trigonal ZnSr<sub>3</sub>As<sub>2</sub>O<sub>9</sub> (P-3m1) by r2SCANh => formation energy -2.2 eV per atom
triclinic Al<sub>2</sub>Fe<sub>3</sub>Si<sub>3</sub> (P-1) by r²SCAN => formation energy -0.3 eV per atom
rhombohedral GeAs (R3m) by r²SCAN => formation energy 0.0 eV per atom
tetragonal Ga<sub>3</sub>Cu<sub>3</sub>SiSe<sub>8</sub> (P-4) by r²SCAN => formation energy -0.6 eV per atom
hexagonal Sn<sub>2</sub>Al<sub>6</sub>Fe (P-62m) by r²SCAN => formation energy 0.0 eV per atom
Zr9Re4O3 (P63/mmc) by r²SCAN => formation energy -1.3 eV per atom
SrLa2Y2O7 (P42/mnm) by HSE => formation energy -3.4 eV per atom
MnP-type WP (Pnma) by r²SCAN => formation energy -0.4 eV per atom
monoclinic Ni<sub>2</sub>Zr<sub>6</sub>N (C2/m) by r²SCAN => formation energy -0.7 eV per atom
antifluorite Mg<sub>2</sub>Ge by r²SCAN => formation energy -0.4 eV per atom; vs measured: formation enthalpy -114 kJ/mol
Hf3BN2 (Immm) by r²SCAN => formation energy -1.6 eV per atom
orthorhombic ZnCu<sub>2</sub>GeSe<sub>2</sub>S<sub>2</sub> (Pmn2<sub>1</sub>) by r²SCAN => formation energy -0.5 eV per atom